First-principles data

V2ZnBa2O8 in P2_1/c, monoclinic by r2SCAN shifted to the HSE06 gap -> onset of direct absorption at 1 per μm 5.19 eV, computed onset above band gap 0.04 eV, onset of direct absorption at 10 per μm 5.40 eV, direct absorption at 589 nm 0.00 per μm, efficiency of an ideal solar cell 0.5 μm thick by direct absorption 0.0 %
Ca2H4F13As in P4_322, tetragonal by r2SCAN shifted to the HSE06 gap -> onset of direct absorption at 1 per μm 8.31 eV, computed onset above band gap 0.31 eV, onset of direct absorption at 10 per μm 8.92 eV, direct absorption at 589 nm 0.00 per μm, efficiency of an ideal solar cell 0.5 μm thick by direct absorption 0.0 %
Rb3N2F9 in P321, trigonal by r2SCAN+rVV10 shifted to the HSE06 gap -> onset of direct absorption at 1 per μm 6.14 eV, computed onset above band gap 0.12 eV, onset of direct absorption at 10 per μm 6.38 eV, direct absorption at 589 nm 0.00 per μm, efficiency of an ideal solar cell 0.5 μm thick by direct absorption 0.0 %
K2ReF6 in P42/mnm by r2SCAN shifted to the HSE06 gap -> onset of direct absorption at 1 per μm 7.87 eV, computed onset above band gap 3.69 eV, onset of direct absorption at 10 per μm 8.22 eV, direct absorption at 589 nm 0.00 per μm, efficiency of an ideal solar cell 0.5 μm thick by direct absorption 0.0 %
InYBr6 in C2, monoclinic by r2SCAN+rVV10 shifted to the HSE06 gap -> onset of direct absorption at 1 per μm 3.91 eV, computed onset above band gap 0.14 eV, onset of direct absorption at 10 per μm 4.12 eV, direct absorption at 589 nm 0.00 per μm, efficiency of an ideal solar cell 0.5 μm thick by direct absorption 0.1 %
Rb3AsO3S in P21/m by r2SCAN shifted to the HSE06 gap -> onset of direct absorption at 1 per μm 4.94 eV, computed onset above band gap 0.29 eV, onset of direct absorption at 10 per μm 5.68 eV, direct absorption at 589 nm 0.00 per μm, efficiency of an ideal solar cell 0.5 μm thick by direct absorption 0.0 %
CaPb2As2O6 in C2/m by r2SCAN shifted to the HSE06 gap -> onset of direct absorption at 1 per μm 3.05 eV, computed onset above band gap 0.18 eV, onset of direct absorption at 10 per μm 3.78 eV, direct absorption at 589 nm 0.00 per μm, efficiency of an ideal solar cell 0.5 μm thick by direct absorption 4.1 %
LiNa3Br4 in Cmmm, orthorhombic by r2SCAN+rVV10 shifted to the HSE06 gap -> onset of direct absorption at 1 per μm 5.62 eV, computed onset above band gap 0.01 eV, onset of direct absorption at 10 per μm 6.33 eV, direct absorption at 589 nm 0.00 per μm, efficiency of an ideal solar cell 0.5 μm thick by direct absorption 0.0 %
AlAgS2 in Pna2_1, orthorhombic by r2SCAN shifted to the HSE06 gap -> onset of direct absorption at 1 per μm 3.44 eV, computed onset above band gap 0.12 eV, onset of direct absorption at 10 per μm 4.59 eV, direct absorption at 589 nm 0.00 per μm, efficiency of an ideal solar cell 0.5 μm thick by direct absorption 1.6 %
VSrF6 in P-1, triclinic by r2SCAN+U shifted to the HSE06 gap -> onset of direct absorption at 1 per μm 3.46 eV, computed onset above band gap 0.16 eV, onset of direct absorption at 10 per μm 6.08 eV, direct absorption at 589 nm 0.00 per μm, efficiency of an ideal solar cell 0.5 μm thick by direct absorption 0.7 %
C26H42N4 in P-1 by r2SCAN+rVV10 shifted to the HSE06 gap -> onset of direct absorption at 1 per μm 4.00 eV, computed onset above band gap 0.07 eV, onset of direct absorption at 10 per μm 4.04 eV, direct absorption at 589 nm 0.00 per μm, efficiency of an ideal solar cell 0.5 μm thick by direct absorption 0.0 %
C9H6FeO8 in P-1, triclinic by r2SCAN+rVV10 shifted to the HSE06 gap -> onset of direct absorption at 1 per μm 3.69 eV, computed onset above band gap 0.03 eV, onset of direct absorption at 10 per μm 4.73 eV, direct absorption at 589 nm 0.00 per μm, efficiency of an ideal solar cell 0.5 μm thick by direct absorption 0.5 %